Computed values

r2SCAN predicts that tetragonal RuFeNbSc in P4mm has a net moment of 0.0 μB per atom.
r2SCAN+rVV10 gives monoclinic PaLi2Te3 in C2/m a net moment of 0.0 μB per atom.